Calculations on wurtzite AlN with 8.33% Mg and 8.33% Ti on the cation sublattice ((0001) film at 0% biaxial strain, one quasi-random Al40Mg4Ti4N48 cell) with r²SCAN (remark: not checked against measurements) yield a static permittivity perpendicular to c (at fixed strain) of 8.58 and a static permittivity along c (at fixed strain) of 10.94.
With r²SCAN, we obtain for wurtzite-type GaN (stress-free) a static permittivity perpendicular to c (at fixed strain) of 9.61 and a static permittivity along c (at fixed strain) of 10.63.
With PBEsol, we obtain for Zn0.67Mg0.33O (wurtzite), Zr content 2.08% of cation sites, compensating cation vacancies 2.08% of cation sites (stress-free, one quasi-random Zn30Mg16ZrO48 cell) (remark: not checked against measurements) a static permittivity perpendicular to c (at fixed strain) of 8.09 and a static permittivity along c (at fixed strain) of 10.48.
With LDA, we obtain for wurtzite AlN with Mg on 8.33% of the cation sites and Zr on 8.33% of the cation sites ((0001) film at -1% biaxial strain, one quasi-random Al40Mg4Zr4N48 cell) (remark: not checked against measurements) a static permittivity perpendicular to c (at fixed strain) of 8.84 and a static permittivity along c (at fixed strain) of 11.33.
Calculations on wurtzite AlN with 8.33% Mg and 8.33% Hf on the cation sublattice ((0001) film at -1% biaxial strain, one quasi-random Al40Mg4Hf4N48 cell) with r²SCAN (remark: not checked against measurements) yield a static permittivity perpendicular to c (at fixed strain) of 8.20 and a static permittivity along c (at fixed strain) of 10.50.
Calculations on Cd-substituted wurtzite ZnO (25% cation-site substitution) ((0001) film at +3% biaxial strain, one quasi-random Zn36Cd12O48 cell) with LDA (remark: not checked against measurements; the gap is narrow, which makes responses unsure) yield a static permittivity perpendicular to c (at fixed strain) of 11.62 and a static permittivity along c (at fixed strain) of 12.55.
With r2SCAN+rVV10, we obtain for Sc-substituted wurtzite GaN (16.7% cation-site substitution) ((0001) film at -3% biaxial strain, one quasi-random Ga40Sc8N48 cell) (remark: not checked against measurements) a static permittivity perpendicular to c (at fixed strain) of 9.59 and a static permittivity along c (at fixed strain) of 10.90.
With r2SCAN+rVV10, we obtain for wurtzite AlN with 8.33% Sr and 8.33% Ti on the cation sublattice (stress-free, one quasi-random Al40Sr4Ti4N48 cell) a static permittivity perpendicular to c (at fixed strain) of 9.39 and a static permittivity along c (at fixed strain) of 12.02.
Calculations on wurtzite Al0.67Sc0.33N with 8.33% Mg and 8.33% Si on the cation sublattice (stress-free, one quasi-random Al24Sc16Si4Mg4N48 cell) with HSE06 yield a static permittivity perpendicular to c (at fixed strain) of 9.41 and a static permittivity along c (at fixed strain) of 13.17.
With r2SCAN+rVV10, we obtain for Sc-substituted wurtzite GaN (8.33% cation-site substitution) (stress-free, one quasi-random Ga44Sc4N48 cell) (remark: not checked against measurements) a static permittivity perpendicular to c (at fixed strain) of 9.84 and a static permittivity along c (at fixed strain) of 11.10.
With PBEsol, we obtain for hexagonal wurtzite Al0.75Sc0.25N with compensating cation and N vacancies at sublattice site fractions of 4.17% and 4.17% respectively (stress-free, one quasi-random Al34Sc12N46 cell) a static permittivity perpendicular to c (at fixed strain) of 9.72 and a static permittivity along c (at fixed strain) of 15.47.
With LDA, we obtain for wurtzite AlN in which Si replaces 2.08% of the cations and C replaces 2.08% of the anions (stress-free, one quasi-random Al47SiCN47 cell) a static permittivity perpendicular to c (at fixed strain) of 8.14 and a static permittivity along c (at fixed strain) of 9.66.